Computed values

At the DFT (LDA) level, Si3GeSn2 [I-4m2] shows a softest optical mode frequency at q = 0 (negative if unstable) of 62.33 cm-1.